DFT results

uncovered (100) face of Si0.5Ge0.5, reconstructed into asymmetric dimers with primitive (2×2) periodicity, surface Si atom (bonded to Si and 2 Ge, and to N of the adsorbate; 0.5 Å below the adsorbate-free surface's top heavy atom) beside intact adsorbed trisilylamine, surface coverage 0.82 nm⁻²; r²SCAN+rVV10 (remark: one random arrangement of the alloy; at best metastable, as a reacted form is lower); Si-Si bond distance 2.39 angstrom; min. Si-Ge bond distance 2.44 angstrom; Si-Ge bond length (max) 2.51 angstrom; surface–adsorbate Si–N bond length 1.97 angstrom